DFT results

Q: What does LDA give for V<sub>In</sub><sup>0</sup> in In<sub>3</sub>Pd<sub>2</sub>Ca<sub>3</sub>Ge (P31m, trigonal) (supercell size: 27 atoms, reference: pure elements) (remark: doubtful: it includes the strain energy of another functional's geometry)?
A: The formation energy is 1.7 eV.

Q: What does r2SCAN-L give for a neutral Kr interstitial in IrAl5 (I4/mcm) (24-atom cell, Ir-rich) (remark: doubtful: it includes the strain energy of another functional's geometry)?
A: The formation energy is 6.2 eV.

Q: What does PET-OMAD-S (machine-learned potential) give for Si<sub>Zn</sub><sup>0</sup> (4-fold site) in Zn<sub>6</sub>Ca<sub>2</sub>Si<sub>3</sub> (P31m, trigonal) (supercell size: 33 atoms, reference: pure elements)?
A: The formation energy is 0.3 eV.

Task: estimate the r2SCAN+rVV10 result for a neutral Nb-on-Te antisite (site 1 of 2) in NbW3Se6Te2 (P3m1) (36-atom cell, from the pure elements).
Answer: formation energy 2.7 eV

Q: What does PET-MAD-S 1.6 (machine-learned potential) give for Al<sub>Zr</sub><sup>0</sup> in Al<sub>3</sub>VZr<sub>2</sub> (R-3m, rhombohedral) (supercell size: 24 atoms, reference: pure elements)?
A: The formation energy is 0.8 eV.

Q: What does rMS-RPBEl give for V<sub>Mg</sub><sup>0</sup> in GaPt<sub>2</sub>Mg (I4/mmm, tetragonal) (supercell size: 32 atoms, reference: pure elements) (remark: doubtful: it includes the strain energy of another functional's geometry)?
A: The formation energy is 1.8 eV.

Task: estimate the HSE result for a neutral Mg vacancy in Mg2GeSi2O8 (C2/m) (26-atom cell, from the pure elements).
Answer: formation energy 8.9 eV

Task: estimate the r2SCAN+rVV10 result for Pt<sub>Se</sub><sup>0</sup> (next to 1 Pt and 2 Ti) in PtTiS<sub>2</sub>Se<sub>2</sub> (Pm, monoclinic) (supercell size: 24 atoms, reference: pure elements).
Answer: formation energy 1.6 eV

Q: What does r2SCAN+rVV10 give for V<sub>Ni</sub><sup>0</sup> (site 1 of 4) in Ni<sub>8</sub>YLa<sub>3</sub> (Cm, monoclinic) (supercell size: 36 atoms, reference: pure elements)?
A: The formation energy is 1.8 eV.

Q: What does r²SCAN give for a neutral Ge vacancy (site 1 of 11) in SnGe15 (Amm2) (32-atom cell, Sn-rich)?
A: The formation energy is 2.6 eV.

Task: estimate the optPBE-vdW result for V<sub>Al</sub><sup>0</sup> (site 1 of 4) in Al<sub>2</sub>ScN<sub>3</sub> (P3m1, trigonal) (supercell size: 48 atoms, reference: pure elements).
Answer: formation energy 8.8 eV

Task: estimate the LAK result for K<sub>i</sub><sup>0</sup> in LaKGeSe<sub>4</sub> (P2<sub>1</sub>, monoclinic) (supercell size: 28 atoms, reference: pure elements) (remark: doubtful: it includes the strain energy of another functional's geometry).
Answer: formation energy 0.0 eV

Q: What does PET-MAD-S 1.6 (machine-learned potential) give for V<sub>Cr</sub><sup>0</sup> in Cr<sub>3</sub>N (P312, trigonal) (24-site supercell, μ_N at the N-rich limit)?
A: The formation energy is 1.5 eV.

Task: estimate the r²SCAN result for V<sub>La</sub><sup>0</sup> (next to 5 P and 1 Sb) in ordered LaP<sub>0.8</sub>Sb<sub>0.2</sub> (C2/m, monoclinic) (supercell size: 30 atoms, reference: pure elements).
Answer: formation energy 7.3 eV

Task: estimate the r²SCAN result for V<sub>Y</sub><sup>0</sup> (18-fold site) in Ga<sub>2</sub>Co<sub>3</sub>Y (P6/mmm, hexagonal) (supercell size: 36 atoms, reference: pure elements) (remark: doubtful).
Answer: formation energy 4.0 eV

Q: What does optPBE-vdW give for V<sub>Sn</sub><sup>0</sup> in SnCuBa (P6<sub>3</sub>/mmc, hexagonal) (supercell size: 24 atoms, reference: pure elements) (remark: doubtful: it includes the strain energy of another functional's geometry)?
A: The formation energy is 1.8 eV.

Task: estimate the GGA-PBEsol result for V<sub>O</sub><sup>0</sup> (site 4 of 4) in Ga<sub>4</sub>SrO<sub>7</sub> (Pmn2<sub>1</sub>, orthorhombic) (supercell size: 48 atoms, reference: pure elements).
Answer: formation energy 4.2 eV

Task: estimate the HSE result for V<sub>Y</sub><sup>0</sup> in YLa<sub>3</sub>Sb<sub>4</sub> (Cmmm, orthorhombic) (supercell size: 32 atoms, reference: pure elements) (remark: doubtful: it includes the strain energy of another functional's geometry).
Answer: formation energy 6.2 eV

Q: What does r²SCAN give for a neutral Cu vacancy in Ba4IrCuZn2 (P-6m2) (32-atom cell, from the pure elements)?
A: The formation energy is 0.5 eV.

Q: What does OFR2 give for W<sub>V</sub><sup>0</sup> in WV<sub>2</sub>B<sub>6</sub> (P6/mmm, hexagonal) (supercell size: 27 atoms, reference: pure elements) (remark: doubtful: it includes the strain energy of another functional's geometry)?
A: The formation energy is 2.1 eV.

Q: What does PET-OMat-S (machine-learned potential) give for Hf<sub>i</sub><sup>0</sup> in Hf<sub>2</sub>SrN<sub>3</sub> (Immm, orthorhombic) (supercell size: 30 atoms, reference: pure elements)?
A: The formation energy is 6.0 eV.

Task: estimate the HSE result for V<sub>Ti</sub><sup>0</sup> in CoTi (Pnma, orthorhombic) (32-site supercell, μ_Co at the Co-rich limit) (remark: doubtful: it includes the strain energy of another functional's geometry).
Answer: formation energy 3.5 eV

Q: What does HSE give for a neutral Au vacancy (8-fold site) in Sc4PtAu3 (Pmmm) (32-atom cell, from the pure elements) (remark: doubtful: it includes the strain energy of another functional's geometry)?
A: The formation energy is 1.9 eV.

Task: estimate the GGA-PBEsol result for V<sub>Mg</sub><sup>0</sup> (14-fold site) in SnGaMg<sub>5</sub> (P4/mmm, tetragonal) (supercell size: 28 atoms, reference: pure elements).
Answer: formation energy 0.1 eV

Q: What does SevenNet-0 (machine-learned potential) give for O<sub>i</sub><sup>0</sup> in ordered Sn<sub>0.125</sub>Ge<sub>0.125</sub>Si<sub>0.75</sub> (P3m1, trigonal) (supercell size: 32 atoms, reference: pure elements)?
A: The formation energy is -2.5 eV.

Q: What does MACE-MPA-0 (machine-learned potential) give for V<sub>In</sub><sup>0</sup> (site 1 of 6) in AlIn<sub>6</sub>P<sub>5</sub>Sb<sub>2</sub> (R3m, rhombohedral) (supercell size: 42 atoms, reference: pure elements)?
A: The formation energy is 1.0 eV.

Q: What does SevenNet-0 (machine-learned potential) give for Hf<sub>Mg</sub><sup>0</sup> in Hf<sub>2</sub>MgO<sub>5</sub> (Cmc2<sub>1</sub>, orthorhombic) (supercell size: 32 atoms, reference: pure elements)?
A: The formation energy is 1.7 eV.

Task: estimate the AM05 result for a neutral Sr vacancy in Sr2TiAlO6 (Fm-3m) (40-atom cell, from the pure elements) (remark: doubtful: it includes the strain energy of another functional's geometry).
Answer: formation energy 9.0 eV

Task: estimate the LDA result for As<sub>Sb</sub><sup>0</sup> (site 3 of 5) in Al<sub>6</sub>In<sub>2</sub>As<sub>3</sub>Sb<sub>5</sub> (R3m, rhombohedral) (supercell size: 48 atoms, reference: pure elements) (remark: doubtful: it includes the strain energy of another functional's geometry).
Answer: formation energy -0.3 eV

Q: What does GGA-PBEsol give for Sr<sub>Sb</sub><sup>0</sup> in PdSrSb (P6<sub>3</sub>/mmc, hexagonal) (supercell size: 24 atoms, reference: pure elements) (remark: doubtful)?
A: The formation energy is 2.2 eV.

Task: estimate the r²SCAN result for V<sub>O</sub><sup>0</sup> (site 3 of 4) in kaliochalcite (KH<sub>3</sub>Cu<sub>2</sub>S<sub>2</sub>O<sub>10</sub>) (supercell size: 36 atoms, reference: pure elements).
Answer: formation energy 2.9 eV

Q: What does GGA-PBEsol give for V<sub>Ta</sub><sup>0</sup> (next to 8 Ta) in MoTa<sub>3</sub> (Fm-3m, cubic) (32-site supercell, μ_Ta at the Ta-rich limit)?
A: The formation energy is 2.7 eV.